First-principles data

Calculations on TaAu2CuSe4 (P-42m) with HSE06 hybrid DFT yield a computed least direct gap of 2.01 eV.
With r2SCAN+U, we obtain for Co4MgLi3O8 (R-3m) a computed least direct gap of 2.11 eV.
Calculations on Zn2Ba5ON4 (I4/mmm) with HSE06 hybrid DFT yield a computed least direct gap of 1.33 eV.
With r2SCAN+U+rVV10, we obtain for tetragonal bismuth cobaltite (P4mm) a computed least direct gap of 2.14 eV.
With HSE06 hybrid DFT, we obtain for cubic Ca3AsN a computed least direct gap of 1.50 eV.
With HSE06+D3, we obtain for BiLaS3 (Pnma) a computed least direct gap of 2.14 eV, a density of 6.26 g/cm³ and an energy above competing phases of 23 meV/atom.
Calculations on tetragonal magnesium manganite with r2SCAN+U yield a computed least direct gap of 1.75 eV.
Calculations on BiSI (Pnma) with HSE06 hybrid DFT yield a computed least direct gap of 2.61 eV.
Calculations on AcPbTlSe6 (I4cm) with r2SCAN meta-GGA yield a computed least direct gap of 1.23 eV.
With HSE06 hybrid DFT, we obtain for Na2O2 (sodium peroxide) (Immm) a computed least direct gap of 4.21 eV.
With HSE06 hybrid DFT, we obtain for Ti3Co3SbTe3 (R3m) a computed least direct gap of 1.30 eV.
With r2SCAN+U, we obtain for MnSi2O5 (C2/c) a computed least direct gap of 4.40 eV.